Computed values

Task: estimate the HSE12 result for F6 Ge1 K2 Mn1 (space group R-3, No. 148).
Answer: computed bandgap energy 4.6 eV

Q: What does HSE06 hybrid DFT give for the (010) surface of FePd6Au5 (space group Cmmm) (11.9 Å film)?
A: The computed bandgap energy is 0.0 eV.

Task: estimate the r2SCAN meta-GGA result for the (100) Ag1 Cu1 La1 surface (space group C2/m, No. 12) (8.1 Å slab).
Answer: computed bandgap energy 0.0 eV

Q: What does PBEsol+D3(BJ) give for Cd1 Ga2 Ge1 O6 (space group C2/c, No. 15)?
A: The computed bandgap energy is 1.7 eV.

Task: estimate the HSE06+D3(BJ) result for H4 Hf1 S4 Zr1 (space group C2/m, No. 12).
Answer: computed bandgap energy 2.0 eV

Q: What does PBEsol+DMFT give for the (101) Nb4 Sn3 surface (space group I4/mmm, No. 139) (3.5 Å slab)?
A: The computed bandgap energy is 0.0 eV.

Q: What does DFT-LDA give for the (010) Bi1 O8 Sb1 Y2 surface (space group Cmmm, No. 65) (7.2 Å slab)?
A: The computed bandgap energy is 0.7 eV.

Task: estimate the DFT-LDA result for a sheet of ZrSn2SSe5 (space group Cm) (1 layer).
Answer: computed bandgap energy 0.3 eV

Task: estimate the HSE06 hybrid DFT result for the (010) Ca1 Ir1 Sr2 surface (space group Pnma, No. 62) (14.5 Å slab).
Answer: computed bandgap energy 0.0 eV

Task: estimate the optPBE-vdW result for a slab cut parallel to the (100) plane of Ag3 Au1 Ba3 (roughly 11 angstroms thick, using the ordered phase's crystallographic axes).
Answer: computed bandgap energy 0.0 eV

Q: What does DFT (PBEsol) give for Al1 Ga1 Mg1 S3 Se1 (space group Cm, No. 8)?
A: The computed bandgap energy is 2.2 eV.

Task: estimate the DFT (PBEsol) result for Ag8 In2 Mg1 (space group C2/m, No. 12).
Answer: computed bandgap energy 0.0 eV

Task: estimate the HSE06 hybrid DFT result for Ge1 Lu2 O7 Sn1 (space group Imma, No. 74).
Answer: computed bandgap energy 4.7 eV

Q: What does WC give for ordered Mg0.25Cd0.75B2 (space group P6/mmm, No. 191)?
A: The computed bandgap energy is 0.0 eV.

Task: estimate the HSE06 hybrid DFT result for the (001) protactinium tetrachloride surface (space group I4_1/amd, No. 141) (13.1 Å slab).
Answer: computed bandgap energy 2.0 eV

Task: estimate the HSE12s result for Cu1 Pd3 Pt2 (space group P4/mmm, No. 123).
Answer: computed bandgap energy 0.0 eV

Q: What does HSE06 hybrid DFT give for Mg2 Rh1 Sr1 (space group R3m, No. 160)?
A: The computed bandgap energy is 0.0 eV.

Q: What does HSE06 hybrid DFT give for the (100) Ag1 Al2 Cu4 surface (space group I4/mmm, No. 139) (6.0 Å slab)?
A: The computed bandgap energy is 0.0 eV.

Task: estimate the DFT-LDA result for the (11-20) potassium hydrosulfide surface (space group R3m, No. 160) (4.9 Å slab).
Answer: computed bandgap energy 3.0 eV

Q: What does HSE06 hybrid DFT give for Al4 As1 In1 P3 Sb1 (space group Cm, No. 8)?
A: The computed bandgap energy is 1.5 eV.

Q: What does HSE06 hybrid DFT give for MgZnPb6S8 (space group P-1)?
A: The computed bandgap energy is 1.2 eV.

Q: What does DFT (PBEsol) give for Hf2 In2 Ti3 Zr1 (space group Fmmm, No. 69)?
A: The computed bandgap energy is 0.0 eV.

Task: estimate the HSE06 hybrid DFT result for the (101) surface of LaTiSb2 (space group P4/nmm) (11.9 Å film).
Answer: computed bandgap energy 0.0 eV

Q: What does WC give for Cs2Se3 (space group Cmc21)?
A: The computed bandgap energy is 0.7 eV.

Task: estimate the HSE06 hybrid DFT result for the (11-20) C1 Hf1 Nb1 Sn1 surface (space group P-3m1, No. 164) (4.9 Å slab).
Answer: computed bandgap energy 0.0 eV

Q: What does HSE06+D3 give for a two-dimensional crystal of Br6 Na1 Ta1 (space group C2/m, No. 12) (2L)?
A: The computed bandgap energy is 3.0 eV.

Task: estimate the HSE06 hybrid DFT result for the (100) Ag2 In1 Sr2 surface (space group C2/c, No. 15) (20.5 Å slab).
Answer: computed bandgap energy 0.0 eV

Task: estimate the DFT-LDA result for Ag2SeS3 (space group Cc).
Answer: computed bandgap energy 1.3 eV

Q: What does SCAN+rVV10 give for the (110) Al1 Ir2 W1 surface (space group P4/mmm, No. 123) (4.0 Å slab)?
A: The computed bandgap energy is 0.0 eV.

Q: What does DFT (PBEsol) give for the (11-20) Al1 Co1 Rh2 surface (space group P3m1, No. 156) (8.0 Å slab)?
A: The computed bandgap energy is 0.0 eV.

Task: estimate the MS0 result for the (100) In3 Mg2 Y1 surface (space group Cmmm, No. 65) (6.8 Å slab).
Answer: computed bandgap energy 0.0 eV

Task: estimate the r2SCAN+SOC result for the (10-10) Cu1 In1 La1 surface (space group P-62m, No. 189) (6.4 Å slab).
Answer: computed bandgap energy 0.0 eV